Calculated properties

ZrMoP (P-62m) | r²SCAN | ρ_a(300 K) 75 μΩ-cm | electrical resistivity along the c axis at room temperature 34 μΩ-cm
NiRhTeO6 (P4_2nm), T = 300 K | r²SCAN+U | size of cubic forces relative to harmonic forces in per cent for classical thermal motion 14 | four-phonon scattering as a percentage of all scattering of heat-carrying phonons 3 | percent of lattice heat conduction due to interband phonon tunneling 1
chalcopyrite silver indium selenide (I-42d), Ag 3d, reference: silver, in space group 225 | r²SCAN | E_B referred to the valence-band maximum (VBM) 367.43 eV | binding energy shift ΔE_B -0.87 eV | ΔBE (initial-state contribution) -1.71 eV | final-state relaxation component of ΔBE 0.84 eV
cesium hexafluoroniobate (R-3) | r²SCAN | mean energy of the longitudinal polar phonons 31 meV
Ta10Ga6N (P-31m) | r²SCAN | first moment of the normalized tantalum partial phonon density of states 137 cm-1 | first moment of the normalized gallium partial phonon density of states 210 cm-1 | first moment of the normalized nitrogen partial phonon density of states 471 cm-1
GaCrO3 (C2/c), at 300 K | r²SCAN+U | frequency below which phonons contribute 50% of κ_L in 100 nm grains 110 cm-1 | frequency below which phonons contribute 90% of κ_L in 100 nm grains 274 cm-1
CoPt8 (I4/mmm) | r²SCAN | lattice vibrational free energy at 50 K 23 meV/atom | lattice vibrational free energy at 100 K 18 meV/atom | lattice vibrational free energy at 200 K -6 meV/atom | lattice vibrational free energy at 298 K -41 meV/atom | lattice vibrational free energy at 600 K -192 meV/atom | lattice vibrational free energy at 1000 K -453 meV/atom
Hg6Si2O7 (C2/m), T = 300 K | r²SCAN | frequency below which phonons contribute 50% of κ_L in 100 nm grains 40 cm-1 | frequency below which phonons contribute 90% of κ_L in 100 nm grains 179 cm-1
tin monoxide (Pca2_1) | r²SCAN + SOC | equilibrium electron-hole pair density of the undoped crystal at 900 K 1.3e+15 cm⁻³
BiSb3Te6 (R-3m) | HSE06 + SOC | undoped thermopower at room temperature with ∇T along a 5 μV/K | undoped thermopower at 600 K with ∇T along a 16 μV/K | undoped thermopower at 900 K with ∇T along a 9 μV/K | thermoelectric power of the undoped crystal parallel to the c axis at room temperature 343 μV/K | thermoelectric power of the undoped crystal parallel to the c axis at 600 K 310 μV/K | thermoelectric power of the undoped crystal parallel to the c axis at 900 K 252 μV/K
CaGe3S4 (Cmcm) | r²SCAN + SOC (remark: The undoped crystal's own electrons and holes change the coefficient by 10 μV/K or more up to 10¹⁸ per cm³ at 900 K, and the second set's often at heavier doping and lower temperature too. Those values hang on the gap, and on giving electrons and holes the same relaxation time. r2SCAN usually makes a gap too narrow. HSE06 gives these bands a gap of 1.10 eV) | intrinsic S at T = 600 K (DOS scattering model) 510 μV/K | intrinsic S at T = 900 K (DOS scattering model) 386 μV/K
double perovskite cesium sodium bismuth chloride, electron transport | HSE06 + SOC | S at carrier concentration 1e+18 cm⁻³ and T = 300 K -564 μV/K | S at carrier concentration 1e+19 cm⁻³ and T = 300 K -368 μV/K | S at carrier concentration 1e+20 cm⁻³ and T = 300 K -191 μV/K | S at carrier concentration 1e+21 cm⁻³ and T = 300 K -84 μV/K